According to DFT (r2SCAN), Fe10Al6B (P-31m) has a ρ_calc of 5.85 g/cm³, an energy above the lowest-energy combination of other phases of 120 meV/atom, a cohesive energy of 4.50 eV atom⁻¹ and a DOS at EF of 0.54 per eV per atom. According to DD-RSH-CAM with spin-orbit coupling, HgZn2SeS2 (Cmc2_1, no. 36) has a calculated bandgap of 2.37 eV. According to hybrid DFT (HSE06), BaZn2O3 (Immm, no. 71) has a calculated smallest valence-to-conduction band separation at the same k-point of 3.68 eV, a calculated electronic band gap Eg with SOC included of 3.14 eV, a ρ_calc of 6.57 g/cm³ and an energy above the lowest-energy combination of other phases of 44 meV/atom. At the DFT (r2SCAN) level, NdAu6Si2 (P4/mmm, no. 123) shows a median-to-maximum ratio of the plasma frequencies along the three principal axes of 0.94, a solar-weighted absorptance of a planar surface of 36 %, a luminous transmittance in daylight (10 nm film) of 30 %, a −Re(ε)/Im(ε) at a wavelength of 633 nm of 0.43, a reflectance (633 nm) of 58 % and a polarization-dependent reflectance difference (633 nm) of 9 points. According to DFT (r2SCAN), CdGa4Sb4S (R3m) has a volume per atom of 28.2 Å³ per atom. According to r²SCANh, Lu2Si2O7 (C2/m, no. 12) has a static εr of 8.2. At the r²SCAN with spin-orbit coupling level, CuIn3P2Te2 (P-4m2, no. 115) shows a Rashba contribution to the spin texture at the conduction band edge (r2SCAN) of 0.00 %, a r²SCAN single-axis weight of the spin polarisation at the bottom of the conduction band of 50 %, a r2SCAN overall share of conduction-band-edge spins along a single axis of 50 % and a valley splitting Δv of the valence band edge at the r²SCAN level of 0.000 meV. At the DFT (r2SCAN) level, Ra4Al2O7 (P2_1/c, no. 14) shows a calculated bandgap of 3.88 eV. According to r²SCAN+rVV10, ScTiB4 (P6/mmm, no. 191) has a spectral width of the hyperbolic region of 0.00 eV, a chroma of 3, a L* of 74, a CIE a* of -1, a yellowness (b*) of -3 and a minimum principal-axis plasma energy ħω_p,min of 5.14 eV. According to DFT (r2SCAN), LaCr2Si2C (P4/mmm) has an elastic shear modulus of 101 GPa and an elastic modulus of 246 GPa. At the hybrid DFT (HSE06) level, AgZnInTe3 (I-42d, no. 122) shows a magnetization M of 0.00 μB/atom. At the r²SCANh level, LuWO4 (P2/c, no. 13) shows a magnetization M of 0.00 μB/atom. According to hybrid DFT (HSE06), Ca4SiN4 (P2_1/c, no. 14) has a calculated smallest valence-to-conduction band separation at the same k-point of 2.46 eV. According to r²SCAN+rVV10, the (001) surface of monoclinic Na3AlF6 has a γ_surf of 0.74 J m-2. According to DFT (r2SCAN), the (110) surface of NiZnAl4 (I4/mcm, no. 140) (spin-paired calculation) has a γ_surf of 1.18 J m-2. At the DFT (r2SCAN) level, YRh3In2 (P-3m1, no. 164) shows an E_form of -0.71 eV atom⁻¹. According to HSE06, of the electrons alone, at long wavelengths, Ba2TiOF6 (Cc) has a birefringence magnitude of 0.124 and an index of refraction of 1.606. At the DFT (r2SCAN) level, HfMoN2 (Pnma, no. 62) (remark: without scattering by electrons; metallic, and in good metals electrons carry most of the heat; the lattice part leaves out scattering by electrons, so may be too high) shows an a-axis lattice thermal conductivity at 300 K (r2SCAN, phonon BTE) of 9.58 W m-1 K-1, a b-axis lattice thermal conductivity at 300 K from the Boltzmann transport equation with r2SCAN of 22.09 W m-1 K-1, a κph ∥ c (300 K, BTE, r2SCAN) of 9.83 W m-1 K-1, an isotopically pure average lattice thermal conductivity at 300 K (r2SCAN, BTE) of 14.70 W m-1 K-1 and a κL along the highest-κ direction at 300 K (r2SCAN, BTE) of 22.09 W m-1 K-1. According to hybrid DFT (HSE06), CaLaMgTaO6 (P2_1, no. 4) has a calculated bandgap of 6.07 eV. At the DFT (r2SCAN) level, Nb3SiC (Cmcm, no. 63) shows a volume per atom of 14.4 Å³ per atom. According to DFT (r2SCAN), the (001) surface of NdCd6 (P4/mmm, no. 123) has a γ_surf of 0.73 J m-2. According to hybrid DFT (HSE06), K6SrCl8 (Fm-3m, no. 225) has a magnetization M of 0.00 μB/atom. According to DFT (r2SCAN), V2Mn3Al (P-3m1) has a ρ_calc of 6.00 g/cm³, an energy above the lowest-energy combination of other phases of -20 meV/atom, a cohesive energy of 4.10 eV atom⁻¹ and a DOS at EF of 0.34 per eV per atom. At the r²SCAN, without spin-orbit coupling, at 300 K level, Ba2ZnTeO6 (C2/m, no. 12) shows a m*_DOS,e of 0.41 mₑ and a hole DOS mass of 6.31 mₑ. At the r²SCAN+rVV10 level, Hf2Bi (I4/mmm, no. 139) shows a volume per atom of 22.9 Å³ per atom. According to DFT-PBEsol, the (11-24) surface of HfTiAl (P6_3/mmc, no. 194) has a γ_surf of 2.06 J m-2. According to hybrid DFT (HSE06), ZnAlPSe (Pmn2_1, no. 31) has a calculated smallest valence-to-conduction band separation at the same k-point of 2.84 eV. According to DFT (r2SCAN), the (100) surface of ZrTi3N (Pm-3m) has a γ_surf of 1.67 J m-2. At the DFT (r2SCAN) level, TiW (Cmmm, no. 65) shows an elastic shear modulus of 56 GPa and an elastic modulus of 154 GPa. According to hybrid DFT (HSE06), Hf3GeO8 (I-42m, no. 121) has a magnetization M of 0.00 μB/atom. At the anisotropic Eliashberg theory in r²SCAN level, La2Zn17 (R-3m, no. 166) shows a Tc (anisotropic Eliashberg, r2SCAN, any SOC correction included) of 0.0 K. According to r²SCAN+rVV10, Sr2CoO3 (Immm) (remark: the magnetic order is undecided) has a magnetization M of 0.24 μB/atom.